Simulation summary

Be2Sn2As3P (C2) was studied in r2SCAN, where its Vzz at the Be nucleus equals -0.118 ×10²¹ V/m², its beryllium electric field gradient (EFG) asymmetry parameter equals 0.34, its magnitude of the Be quadrupole coupling constant equals 0.151 MHz, its highest NQR transition frequency for Be equals 0.077 MHz, its Vzz at the Sn nucleus equals 1.37 ×10²¹ V/m² and its tin electric field gradient (EFG) asymmetry parameter equals 0.90. sodium radium neptunium oxide (NaRa2NpO6) (Fm-3m) was studied in r2SCAN, where its Vzz at the Na nucleus equals 0.00 ×10²¹ V/m², its Vzz at the Ra nucleus equals 0.00 ×10²¹ V/m², its Vzz at the Np nucleus equals 0.00 ×10²¹ V/m², its Vzz at the O nucleus equals 2.27 ×10²¹ V/m², its oxygen electric field gradient (EFG) asymmetry parameter equals 0.00 and its magnitude of the O quadrupole coupling constant equals 1.41 MHz. Within r2SCAN, La2HfN2Se2 (I4/mmm) is found to have a Vzz at the La nucleus of 2.58 ×10²¹ V/m², a lanthanum electric field gradient (EFG) asymmetry parameter of 0.00, a magnitude of the La quadrupole coupling constant of 12.9 MHz, a highest NQR transition frequency for La of 2.76 MHz, a Vzz at the Hf nucleus of 64.3 ×10²¹ V/m² and a hafnium electric field gradient (EFG) asymmetry parameter of 0.00. rubidium potassium cerium fluoride (RbKCeF6) (P-31c) was studied in r2SCAN, where its Vzz at the Rb nucleus equals 3.12 ×10²¹ V/m², its rubidium electric field gradient (EFG) asymmetry parameter equals 0.00, its magnitude of the Rb quadrupole coupling constant equals 10.1 MHz, its highest NQR transition frequency for Rb equals 5.03 MHz, its Vzz at the K nucleus equals 1.71 ×10²¹ V/m² and its potassium electric field gradient (EFG) asymmetry parameter equals 0.00. Within r2SCAN, the Ni-Pd-Pt compound Ni5Pd2Pt5 (C2/m) is found to have a Vzz at the Pd nucleus of -0.95 ×10²¹ V/m², a palladium electric field gradient (EFG) asymmetry parameter of 0.92, a magnitude of the Pd quadrupole coupling constant of 15.2 MHz and a highest NQR transition frequency for Pd of 4.08 MHz. sodium lithium technetium oxide (Na3LiTc2O6) (C2/m) was studied in r2SCAN, where its Vzz at the Li nucleus equals 0.016 ×10²¹ V/m², its lithium electric field gradient (EFG) asymmetry parameter equals 0.77, its magnitude of the Li quadrupole coupling constant equals 0.016 MHz, its highest NQR transition frequency for Li equals 0.009 MHz, its Vzz at the Tc nucleus equals 1.92 ×10²¹ V/m² and its technetium electric field gradient (EFG) asymmetry parameter equals 0.08. Within r2SCAN, HfGa (I41/amd) is found to have a Vzz at the Hf nucleus of -5.55 ×10²¹ V/m², a hafnium electric field gradient (EFG) asymmetry parameter of 0.21, a magnitude of the Hf quadrupole coupling constant of 452 MHz, a highest NQR transition frequency for Hf of 96.4 MHz, a Vzz at the Ga nucleus of -2.69 ×10²¹ V/m² and a gallium electric field gradient (EFG) asymmetry parameter of 0.82. Within r2SCAN, the Mg-In-Sn compound Mg3InSn (P21/m) is found to have a Vzz at the In nucleus of -9.77 ×10²¹ V/m², an indium electric field gradient (EFG) asymmetry parameter of 0.07, a magnitude of the In quadrupole coupling constant of 182 MHz, a highest NQR transition frequency for In of 30.4 MHz, a Vzz at the Sn nucleus of -10.8 ×10²¹ V/m² and a tin electric field gradient (EFG) asymmetry parameter of 0.63.